Computed values

Compound  Symmetry  Case  Functional  Remark  Result
LaSiO  P-3m1  -  r2SCAN  -  density ρ 5.03 g/cm3; energy above the convex hull of competing phases 200 meV per atom; crystal binding energy relative to isolated atoms 5.93 eV per atom; DOS at the Fermi level 0.25 per eV per atom
K4ZnGa12P10  I-43m  -  r2SCAN  -  modulus of rigidity 48 GPa; E-modulus 115 GPa
lithium mercury tin telluride (Li2HgSnTe4)  I-42m  temperature: 600, bands: hse06, carriers: electrons, doping: 19  phonons at Γ and the response to a field (r2SCAN+rVV10)  -  zero-frequency dielectric constant ε(0) given to AMSET 12.7; effective polar optical phonon energy 11 meV
half-Heusler LiAuSb  -  (110) slab  r2SCAN  -  surface formation energy 0.65 J/m^2
Sr2Nd4Y2Bi4O6Te  I4mm  -  r2SCAN  -  smallest principal plasma frequency ħω_p 0.01 eV; second-highest principal plasma energy divided by the highest 1; solar absorptance of a flat surface 50 %; light transmittance τ_v of a layer of thickness 10 nm under daylight illumination 87 %; plasmonic quality factor −ε_1/ε_2 at 633 nm 0.00; 633 nm reflectivity 46 %
nickel manganese nitride (Ni2Mn8N9)  Cmmm  -  r2SCAN  the magnetic order is undecided  maximum local moment m_max 3.34 Bohr magnetons; magnetic polarization J 0.06 T; Fermi-level spin polarization magnitude 4 %; magnetic energy difference ΔE = E_other − E_FM (lowest-energy other order) -111 meV per magnetic atom
PdPt2Ga6 intermetallic  P-3m1  -  r2SCAN, for the best-conducting or the mean polarisation  above a zero of ε1 at 2.86 eV that is too damped to count  lowest plasmon energy for the most conductive or the average polarisation 14.93 eV
Mo2P2O11  Cm  -  r2SCAN+U  -  incompressibility 69 GPa
BaSr3Hf4Ge4O20  P2  -  HSE06  -  calculated energy gap 5.44 eV
titanium vanadium oxide (TiV2O7)  Pa-3  -  r2SCAN+U  -  ε_inf 4.72; lowest optic-mode frequency ω_opt,min 67 cm⁻¹; highest zone-centre phonon wavenumber with the longitudinal-optical (LO) correction 1051 cm⁻¹; largest principal refractive index 2.17; largest principal Born effective charge of Ti 8.71 e
scandium zinc oxide (Sc3Zn3O)  Fd-3m  -  r2SCAN  -  formation enthalpy -1.24 eV per atom
Y3CS  C2  spin-orbit: if heavy  linear response in r2SCAN  -  electron-phonon coupling strength from r²SCAN with any correction for spin-orbit interaction 0.27